{"compound": "Zr3ZnO", "space_group": "Cmcm", "method": "DFT-r2SCAN", "total magnetic moment per atom [Bohr magnetons per atom]": 0.0}
{"compound": "Ho2S2Se", "space_group": "Immm, #71", "method": "DFT-HSE06", "remark": "4f moments left out", "total magnetic moment per atom [Bohr magnetons per atom]": 0.0}
{"compound": "I-Cu2Se4W", "method": "r2SCAN+rVV10", "total magnetic moment per atom [Bohr magnetons per atom]": 0.0}
{"compound": "zirconium niobium carbide (ZrNb2C3)", "space_group": "Immm, #71", "method": "DFT-r2SCAN", "total magnetic moment per atom [Bohr magnetons per atom]": 0.0}
{"compound": "strontium palladium oxide (Sr2PdO3)", "space_group": "Immm, #71", "method": "r2SCAN+rVV10", "total magnetic moment per atom [Bohr magnetons per atom]": 0.0}
{"compound": "potassium gold silicide (K3AuSi4)", "space_group": "Pmmn, #59", "method": "DFT-r2SCAN", "total magnetic moment per atom [Bohr magnetons per atom]": 0.0}
{"compound": "gadolinium cobalt boride (GdCo12B6)", "space_group": "R-3m, #166", "method": "DFT-r2SCAN", "total magnetic moment per atom [Bohr magnetons per atom]": 0.1, "experiment": "saturation moment per atom = 0.0789 μB (SrNi12B6 type, 77 K)"}
{"compound": "calcium zinc arsenide (CaZn2As2)", "space_group": "P-3m1, #164", "method": "DFT-HSE06", "total magnetic moment per atom [Bohr magnetons per atom]": 0.0}